{"compound": "Ag8Te3Se", "space_group": "P1", "method": "B3LYP", "calculated band-gap energy [eV]": 0.62}
{"compound": "CsKNa2Te2", "space_group": "P-3m1", "method": "LDA", "average volume per atom [Å³ per atom]": 34.1}
{"compound": "SnPbSi2S6", "space_group": "P312", "method": "r²SCAN+rVV10", "lowest Γ-point phonon frequency excluding acoustic modes (imaginary reported as negative) [cm-1]": 35.15}
{"compound": "BaIr2O6", "space_group": "P-31m", "method": "rSCAN", "remark": "doubtful: it includes the strain energy of another functional's geometry", "heat of formation [eV per atom]": -1.42}
{"compound": "YZnIn2", "space_group": "P4/mmm", "method": "HSE06", "density of states within about 0.2 eV of the Fermi energy [states/eV per atom]": 0.243, "⟨vF⟩ [10⁵ m/s]": 10.21}
{"compound": "Cs2LiAlCl6", "space_group": "Fm-3m", "system": "at 1.5 GPa", "method": "G0W0+BSE", "Eb^exc of the direct-exciton ground state [eV]": 0.802, "real part of the complex refractive index at 589 nm with excitonic effects": 1.788}
{"compound": "NiSiGe", "space_group": "Pmn21", "method": "HSE06", "remark": "without LO-TO splitting", "ω_max(Γ) [cm-1]": 388}
{"compound": "TiWPtAl5", "space_group": "Pmm2", "method": "mBEEF", "remark": "doubtful: it includes the strain energy of another functional's geometry", "heat of formation [eV per atom]": -0.47}
{"compound": "W2RuPt", "space_group": "Pmmm", "method": "PBEsol", "heat of formation [eV per atom]": -0.14}
{"compound": "B3AlP2As2", "space_group": "R3m", "method": "PET-MAD-S 1.6 (machine-learned potential)", "compression modulus [GPa]": 116}
{"compound": "TaSiC2", "space_group": "R3m", "method": "SevenNet-0 (machine-learned potential)", "lowest Γ-point phonon frequency excluding acoustic modes (imaginary reported as negative) [cm-1]": 142.9}
{"compound": "Si2SeS2", "space_group": "Cc", "method": "PBEsol", "mean high-frequency relative permittivity": 5.826, "static refractive index n(0) averaged over directions": 2.414}
{"compound": "NaBaScWO6", "space_group": "F-43m", "method": "PBEsol", "heat of formation [eV per atom]": -2.82}
{"compound": "Ag3AlIn2Te6", "space_group": "C2", "method": "LDA", "remark": "doubtful: the gap is so narrow that the bands may be crossed or inverted", "calculated band-gap energy [eV]": 0.02}
{"compound": "Ca4NAsTe", "space_group": "Cmcm", "method": "PET-OMat-S (machine-learned potential)", "heat of formation [eV per atom]": -1.26}
{"compound": "Sn3Pb5O12", "space_group": "P1", "system": "+1% biaxial strain in the (001) plane", "method": "r2SCAN", "remark": "without LO-TO splitting", "ω_max(Γ) [cm-1]": 618}
{"compound": "CaCoRuGe2", "space_group": "I-4m2", "method": "PET-OMat-S (machine-learned potential)", "average volume per atom [Å³ per atom]": 17.5}
{"compound": "Pb2GeSiO8", "space_group": "C2/m", "method": "MACE-MPA-0 (machine-learned potential)", "heat of formation [eV per atom]": -1.50}
{"compound": "Pb2FeO2F2", "space_group": "I4/mmm", "method": "r2SCAN", "heat of formation [eV per atom]": -1.72}
{"compound": "LiGaTe2", "space_group": "P3m1", "method": "PBEsol", "density of states within about 0.2 eV of the Fermi energy [states/eV per atom]": 0.264, "⟨vF⟩ [10⁵ m/s]": 4.082}
{"compound": "TaNb3AsSb3", "space_group": "Pmm2", "method": "r2SCAN", "calculated density [g cm⁻³]": 9.173, "nearest-neighbor distance averaged over all atoms [Å]": 2.737, "lattice constant a [Å]": 3.628, "unit-cell parameter b [Å]": 3.658, "c-axis length [Å]": 12.28, "average nearest-neighbor distance at the 6-coordinate Sb site [Å]": 2.786}
{"compound": "AgBiOSe", "space_group": "P4/nmm", "system": "+3% biaxial strain in the (110) plane", "method": "LDA", "average volume per atom [Å³ per atom]": 19.1}
{"compound": "BeZnGe2As4", "space_group": "I-42m", "method": "PET-OMAD-S (machine-learned potential)", "lowest Γ-point phonon frequency excluding acoustic modes (imaginary reported as negative) [cm-1]": 79.52, "direction-averaged lattice contribution to the thermal conductivity at 300 K [W/mK]": 24.39, "lattice thermal conductivity perpendicular to the c axis at 300 K [W/mK]": 25.71, "κL along the c axis at 300 K [W/mK]": 21.75, "average lattice thermal conductivity of the isotopically pure crystal at 300 K [W/mK]": 25.44}
{"compound": "LaNiGe2", "space_group": "R-3m", "method": "PET-OMat-S (machine-learned potential)", "heat of formation [eV per atom]": -0.69}